When adsorbed BH3 → adsorbed BH2 + adsorbed H on Ru(10-15) bearing 2.4 Me-amd ligands per nm² (1.69 nm² cell, Me-amd: N,N'-dimethylacetamidinate) is calculated with optB88-vdW//rev-vdW-DF2 (remark: not checked against measurements), the ΔE of reaction with adsorbates at infinite separation is -0.21 eV.
When Mn on Ga's site next to Zn on Ga's site in wurtzite GaN [P63mc] (in its lowest form at each charge) is calculated with r2SCAN (remark: not checked against measurements), the minimum principal component of the elastic dipole tensor for q = 0 (positive = expansive) is -1.5 eV, the intermediate principal elastic dipole component, charge 0 (sign convention: positive = expansive) is -0.6 eV and the maximum eigenvalue of the elastic dipole tensor P_ij for q = 0 (positive = expansive) is 5.0 eV.
We ran r2SCAN on r2SCAN+rVV10 geometries on the adsorbed product of the step N-H* + SiH2Cl2 → N-SiH2Cl* + HCl on TiN(111), with a full layer of NH in the places of the next N (coverage 1.08 per nm²) (remark: an idealized termination; the product may have lower forms) and found that its electron work function (EWF) with adsorbate is 3.39 eV.
We ran r2SCAN on an O atom (bonded to 1 In and 2 Ga; 2.61 Å from the defect) at an O vacancy with one H 2.6 Å away (charge -1; as H on metal; the missing O was bonded to 1 In and 2 Ga; the metals nearest to the vacant site are Ga at 1.4 Å, In at 1.9 Å, Ga at 2.1 Å, Zn at 3.1 Å and Ga at 3.4 Å) in a-InGaZnO (In:Ga:Zn = 1:4:1) (remark: such values missed their lab check; a learned potential made the glass; metals trap two of the electrons, and in HSE06 such forms are almost never as stable as charge +1) and found that its ¹⁷O quadrupolar coupling constant C_Q is 6.23 MHz and its EFG asymmetry parameter η is 0.56.
When the ligand transfer F* + AlCl(CH3)2 → CH3* + AlFCl(CH3), which hands CH3 to a top Ga atom (originally bonded to 3 F and 2 O; already with 1 CH3 in place of as many F) on fluorinated (010)-oriented beta-phase Ga2O3, fluorine areal density 11.6×10¹⁴ cm⁻² (cell area 1.37 nm²) is calculated with ωB97M-V//r2SCAN+rVV10 (remark: not checked against measurements; the ligand ends on another atom; the surface is metastable, as it has a lower form), the ΔE (most strongly bound state found → separated products) is 2.20 eV.
We ran optB88-vdW//rev-vdW-DF2 on the reaction Al(iPr-amd)I* → Al(iPr-amd)* + I* on Al-terminated NiAl(100) (iPr-amd: N,N'-diisopropylacetamidinate) (remark: this method puts whole depositions too far uphill) and found that its ΔE of reaction with adsorbates at infinite separation is -0.13 eV.
We ran harmonic transition-state theory on rev-vdW-DF2 on the reaction Ti(N(CH3)2)2Cl2* → Ti(N(CH3)2)2Cl* + Cl* on Al-terminated γ-TiAl(110) precovered with 17.5 Al per nm² (A = 1.37 nm²) (remark: this method missed its lab check on clean surfaces' barriers; may be too fast, as any rise to the separated fragments isn't counted) and found that its log10 k_fwd (s⁻¹) at 200 °C is 10.5, its log10 k_fwd (s⁻¹) at 300 °C is 11.0, its log10 k_fwd (s⁻¹) at 400 °C is 11.4 and its log10 of the reactive sticking probability at 300 °C is 0.0.
We ran LDA on an antiparallel bilayer of GaSe-type AlTe sliding from AbbA BaaB to AbbA CbbC stacking (site letters run upward through the stack, cations lowercase and anions uppercase) (remark: not checked against measurements) and found that its in-plane lattice constant held at the single-layer value is 4.025 angstrom, its per-cell sliding energy barrier out of AbbA BaaB stacking is 19.57 meV per unit cell, its sliding barrier per area (out of AbbA BaaB stacking) is 1.395 meV/Å², its energy barrier for layer sliding from AbbA CbbC stacking is 16.60 meV per unit cell and its peak interlayer shear stress (out of AbbA BaaB stacking) is 283 MPa.
We ran r2SCAN+rVV10 on the reaction Al-N + H2 → Al-H + H-N of one molecule with one Al-N bond in amorphous Al3O3N network (at one 1.89 Å bond picked as typical, with the attacked Al bonded to 1 O and 3 N, and the leaving N to 4 Al at angles of 82°, 88° and 114° to the bond, with the molecule beside it, before it reacts) (remark: a learned potential made the glass) and found that its net Bader charge of the aluminum atom under attack is 2.42 e, its partial charge (Bader) on the leaving N is -2.36 e, its QTAIM charge of the molecule's attacking H atom is -0.12 e and its net atomic charge of the transferred H from Bader analysis is 0.00 e.
We ran PBEsol ΔSCF on r2SCAN+rVV10 geometries on an In atom (in C2H6InO3; bonded to 2 C, and to 2 O of the surface) of the adsorbed product of the step O-InMe2* + O3 → O-InMe(CH2-OOOH)* (earlier: InMe3 binds at O-H and loses Me as CH4) on bixbyite (Ia-3) In2O3 with a hydroxylated (111) face carrying bridging OH at an areal density of 3.4 nm⁻² (adsorption density 0.56 nm⁻²) (remark: its lab check passed, but had no case like this; the product may have lower forms) and found that its ΔBE(In 3d5/2) vs. the substrate peak is 0.99 eV.
We ran DD-PBE0 on HSE06 geometries on a defect pair of substitutional Y on the Al site and an O interstitial in α-alumina (charge -1, spin 1/2, about C1 symmetry, nucleus: Al with 6 O at 1.84 to 2.02 Å, 1.84 Å from the atom with the most spin) (remark: this charge is never the stable one) and found that its ²⁷Al nuclear quadrupole coupling constant (NQCC) is -5.20 MHz and its N↑ − N↓ in the atom's Voronoi cell is -0.009 electrons.
We ran HSE06 on substitutional Cd on the Ge site in alpha-quartz germanium dioxide [P3121, #152] (remark: the host's gap may be too narrow) and found that its (1-/2-) level relative to the valence band maximum is 3.10 eV and its (1-/2-) level's depth below the conduction band minimum is 2.48 eV.